Computed values

## InGaZnO<sub>4</sub> quenched into the amorphous state at 270 K ps⁻¹, O atom (bonded to 1 In, 1 Ga and 2 Zn; to 2 In, 1 Ga and 1 Zn without the defect; 3.87 Å from the defect) at interstitial H (charge +1; as a hydroxyl; nearest metals Zn at 2.4 Å, Zn at 2.5 Å, Zn at 2.6 Å, Ga at 2.6 Å and In at 2.6 Å)
DFT (r2SCAN) results
remark: not checked against measurements; a learned potential made the glass; without the cell's charged background, about 0.2 eV higher per unit of positive charge; with the core hole its sign may differ
initial-state O 1s core-level binding energy shift relative to the O average in the defect-free film: 0.12 eV
initial-state ΔBE(O 1s) vs. the same atom without the defect: 0.38 eV